Formula & Case & Theory & Remark & Arrhenius activation energy Ea with the adsorbed state as initial state, T = 250 °C [eV] & log10(k/s⁻¹) from the adsorbed state at 250 °C & Base-10 logarithm of the reverse rate coefficient in s⁻¹ at 250 °C & Arrhenius activation energy of the gaseous product's desorption step, 250 °C [eV] & log10(k_des/s⁻¹) of the gaseous product at 250 °C & log10 of the reaction probability per surface collision at 250 °C \\
\hline
amorphous SiO2 with 4.1 OH per nm² & reaction C11H19O2* + H2O → Hthd + OH* at a full inhibitor layer of 2,2,6,6-tetramethyl-3,5-heptanedione (enol) (bound by Hthd + OH* → C11H19O2* + H2O; 1.4 per nm²), 1.45 nm² cell, gas at 10 Pa & transition-state theory on HSE06-D3(BJ)//r2SCAN+rVV10 & r2SCAN+rVV10 missed its lab check on layers' densities and losses; one patch of a glass that a learned potential made; the reference surface relaxed to a lower form; the slab has a lower form & 1.14 & 0.2 & 1.6 & 0.59 & 12.5 & -12.7 \\